{"compound": "trigonal Ti2Nb2C3Cl2", "space_group": "P-3m1, No. 164", "method": "vdW-DF3-opt2", "net magnetic moment [μB per atom]": 0.00}
{"compound": "rhombohedral Re3CN", "space_group": "R-3m, No. 166", "method": "r2SCAN meta-GGA", "net magnetic moment [μB per atom]": 0.00}
{"compound": "tetragonal Ba4SrFeRu2O12", "space_group": "P4, No. 75", "method": "r2SCAN+U", "remark": "the magnetic order is undecided", "net magnetic moment [μB per atom]": 0.00}
{"compound": "trigonal InGa2Se4", "space_group": "P-3m1, No. 164", "method": "r2SCAN+rVV10", "net magnetic moment [μB per atom]": 0.00}
{"compound": "half-Heusler TaIrSn", "method": "r2SCAN+rVV10", "net magnetic moment [μB per atom]": 0.00}
{"compound": "antiperovskite Y3AlC", "method": "r2SCAN meta-GGA", "net magnetic moment [μB per atom]": 0.00}
{"compound": "orthorhombic YAg", "space_group": "Cmcm, No. 63", "method": "r2SCAN meta-GGA", "net magnetic moment [μB per atom]": 0.00}
{"compound": "tetragonal BaBe11As2P6", "space_group": "I-4m2, No. 119", "method": "r2SCAN+rVV10", "net magnetic moment [μB per atom]": 0.00}
{"compound": "orthorhombic AlSiCN", "space_group": "Pmn21, No. 31", "method": "HSE06 hybrid DFT", "net magnetic moment [μB per atom]": 0.00}
{"compound": "rhombohedral ordered Mg0.5Cd0.5Cl2", "space_group": "R-3m, No. 166", "method": "HSE06+D3", "net magnetic moment [μB per atom]": 0.00}
{"compound": "Mn3CrO4", "space_group": "Cmmm", "method": "r2SCAN+U", "net magnetic moment [μB per atom]": 0.00}
{"compound": "monoclinic ordered In0.75Al0.25N", "space_group": "Cm, No. 8", "method": "r2SCAN+rVV10", "net magnetic moment [μB per atom]": 0.00}
{"compound": "Sr2SnO4", "space_group": "Pbam", "method": "r2SCAN meta-GGA", "net magnetic moment [μB per atom]": 0.00}
{"compound": "monoclinic BaSrPH", "space_group": "P21/c, No. 14", "method": "r2SCAN+rVV10", "net magnetic moment [μB per atom]": 0.00}
{"compound": "orthorhombic NaCaIn2S4", "space_group": "Imma, No. 74", "method": "r2SCAN meta-GGA", "net magnetic moment [μB per atom]": 0.00}
{"compound": "tetragonal CoNiBe2", "space_group": "P4/mmm, No. 123", "method": "r2SCAN meta-GGA", "net magnetic moment [μB per atom]": 0.00}
{"compound": "trigonal LiSb3Te2", "space_group": "P-3m1, No. 164", "method": "GGA-PBEsol", "net magnetic moment [μB per atom]": 0.00}
{"compound": "trigonal LiLuMg12Se13S", "space_group": "P3m1, No. 156", "method": "r2SCAN+rVV10", "net magnetic moment [μB per atom]": 0.00}
{"compound": "TiRuO4", "space_group": "P21/c", "method": "r2SCAN meta-GGA", "net magnetic moment [μB per atom]": 0.00}
{"compound": "Co2Pt3O8", "space_group": "C2/m", "method": "r2SCAN+U", "net magnetic moment [μB per atom]": 0.00}
{"compound": "triclinic (NO)(PF5)(PF6)", "space_group": "P1, No. 1", "method": "r2SCAN+rVV10", "net magnetic moment [μB per atom]": 0.00}
{"compound": "cubic calcium", "space_group": "Im-3m, No. 229", "method": "r2SCAN meta-GGA", "net magnetic moment [μB per atom]": 0.00}
{"compound": "trigonal NiPtS2Br2", "space_group": "P-3m1, No. 164", "method": "r2SCAN+rVV10", "net magnetic moment [μB per atom]": 0.00}
{"compound": "tetragonal CsMg3GeBi", "space_group": "P4/nmm, No. 129", "method": "HSE06 hybrid DFT", "net magnetic moment [μB per atom]": 0.00}
{"compound": "hexagonal MgCuSn", "space_group": "P-6m2, No. 187", "method": "r2SCAN+rVV10", "net magnetic moment [μB per atom]": 0.00}
{"compound": "cubic TmMgS2", "space_group": "Fd-3m, No. 227", "method": "r2SCAN meta-GGA", "remark": "4f moments left out", "net magnetic moment [μB per atom]": 0.00}
{"compound": "CaPb3TeS3", "space_group": "Pm-3m", "method": "r2SCAN meta-GGA", "net magnetic moment [μB per atom]": 0.00}
{"compound": "Ba3SiO", "space_group": "R-3", "method": "r2SCAN meta-GGA", "remark": "the magnetic order is undecided", "net magnetic moment [μB per atom]": 0.00}
{"compound": "trigonal La6Al14Sn18Ge2Sb19", "space_group": "P-3m1, No. 164", "method": "GGA-PBEsol", "net magnetic moment [μB per atom]": 0.00}
{"compound": "monoclinic VMnFe5Co", "space_group": "C2/m, No. 12", "method": "r2SCAN meta-GGA", "net magnetic moment [μB per atom]": 1.87}
{"compound": "Nb2V4O9", "space_group": "Pbcn", "method": "r2SCAN+U", "net magnetic moment [μB per atom]": 0.00}
{"compound": "orthorhombic Sc3Al8Ge", "space_group": "Pmmm, No. 47", "method": "r2SCAN meta-GGA", "net magnetic moment [μB per atom]": 0.00}